With PET-OMat-S (machine-learned potential), we obtain for ZnSiN2 (R-3m, no. 166) a minimum optical phonon frequency ω_min at the Γ point (imaginary modes negative) of 85.20 cm⁻¹.